| Compound | Case | Functional | Remark | ΔE(molecule → 2 OH) [eV] |
|---|---|---|---|---|
| one added water molecule (whole or as two hydroxyls) in amorphous In-Ga-Zn oxide (In:Ga:Zn = 10:1:1) | at a site beside a void where it rests at charge 0 as two hydroxyls, with O bonded to In at 2.12 Å, In at 2.14 Å, and O bonded to In at 2.12 Å, In at 2.18 Å | HSE06 (relaxed in HSE06) | a learned potential made the glass; not checked against measurements, and a related check on crystals missed; one site in one model | -0.74 |
| additional H2O unit in noncrystalline Ga2O3 (present as the molecule or as two hydroxyl species) | at a site beside a void where it rests at charge 0 as two hydroxyls, with O bonded to Ga at 1.88 Å, Ga at 1.95 Å, and O bonded to Ga at 1.99 Å, Ga at 2.03 Å | HSE06 | a learned potential made the glass; not checked against measurements, and a related check on crystals missed; one site in one model; includes a lasting rearrangement of the glass | -0.40 |
| one added water molecule (whole or as two hydroxyls) in amorphous Ga-Zn oxide (Ga:Zn = 5:1) | at a site beside a void where it rests at charge 0 as two hydroxyls, with O bonded to Ga at 1.91 Å, Zn at 2.08 Å, and O bonded to Ga at 1.95 Å, Zn at 2.08 Å, Ga at 2.09 Å | r2SCAN | a learned potential made the glass; not checked against measurements, and a related check on crystals missed; one site in one model | -0.39 |
| interstitial H2O (molecular or as 2 OH) in amorphous InGaZnO4 quenched at 3 K/ps | at a site beside a void where it rests at charge 0 as two hydroxyls, with O bonded to In at 2.18 Å, In at 2.31 Å, Zn at 2.38 Å, and O bonded to Zn at 2.05 Å, In at 2.12 Å, In at 2.38 Å | DD-PBE0 | a learned potential made the glass; not checked against measurements, and a related check on crystals missed; one site in one model | -0.19 |
| one added water molecule (whole or as two hydroxyls) in amorphous In-Ga oxide (In:Ga = 3:1) | at a site beside a void where it rests at charge 0 as two hydroxyls, with O bonded to Ga at 1.85 Å, In at 2.14 Å, and O bonded to In at 2.13 Å, In at 2.63 Å | DD-PBE0 | a learned potential made the glass; not checked against measurements, and a related check on crystals missed; one site in one model | -0.10 |
| one added water molecule (whole or as two hydroxyls) in amorphous In-Ga-Zn oxide (In:Ga:Zn = 2:1:1) | at a site beside a void where it rests at charge 0 as a whole molecule, with O bonded to Zn at 2.11 Å | HISS | a learned potential made the glass; not checked against measurements, and a related check on crystals missed; one site in one model | -0.17 |
| one added water molecule (whole or as two hydroxyls) in amorphous In-Ga oxide (In:Ga = 1:5) | at a site beside a void where it rests at charge 0 as two hydroxyls, with O bonded to Ga at 1.88 Å, Ga at 1.90 Å, and O bonded to Ga at 1.96 Å, Ga at 2.10 Å | HSE06 | a learned potential made the glass; not checked against measurements, and a related check on crystals missed; one site in one model | -0.35 |
| one added water molecule (whole or as two hydroxyls) in amorphous In-Zn oxide (In:Zn = 5:1) | at a site beside a void where it rests at charge 0 as two hydroxyls, with O bonded to In at 2.25 Å, In at 2.33 Å, In at 2.36 Å, and O bonded to In at 2.18 Å, In at 2.28 Å, In at 2.35 Å | r2SCAN | a learned potential made the glass; not checked against measurements, and a related check on crystals missed; one site in one model | -1.27 |
| single H2O inserted into amorphous In-Ga-Zn oxide (1:3:6 cation ratio) as an intact molecule or an OH pair | at a site beside a void where it rests at charge 0 as two hydroxyls, with O bonded to Zn at 1.96 Å, Zn at 2.01 Å, Zn at 2.08 Å, and O bonded to Zn at 1.96 Å, Zn at 1.97 Å | HSE06 (relaxed in HSE06) | a learned potential made the glass; not checked against measurements, and a related check on crystals missed; one site in one model | -0.57 |
| single H2O inserted into amorphous In-Ga-Zn oxide (1:3:2 cation ratio) as an intact molecule or an OH pair | at a site beside a void where it rests at charge 0 as two hydroxyls, with O bonded to Ga at 1.94 Å, In at 2.32 Å, and O bonded to Ga at 1.89 Å, In at 2.17 Å | r2SCAN | a learned potential made the glass; not checked against measurements, and a related check on crystals missed; one site in one model | -0.16 |